Computed values

1. O-covered Ir(111) (0.25 ML, fcc sites, 2×2), surface Ir atom (bonded to 9 Ir, and to Al of the adsorbate; 1.3 Å below the adsorbate-free surface's top heavy atom) beside reacted AlEt3 (split into C4H10Al (on Ir and O) and C2H5 (on O)), surface coverage 0.98 nm⁻²: r²SCAN ΔSCF on r²SCAN+rVV10 geometries (remark: its lab check passed, but had no case like this; other products may be lower) Fermi-referenced Ir 4f7/2 XPS binding energy calibrated to a single measured peak 60.42 eV, E_B(Ir 4f7/2) − E_B(substrate Ir 4f7/2) -0.39 eV, initial-state contribution to the Ir 4f7/2 core-level shift relative to the substrate peak -0.49 eV, final-state (screening) contribution to the Ir 4f7/2 binding energy shift from the substrate line 0.10 eV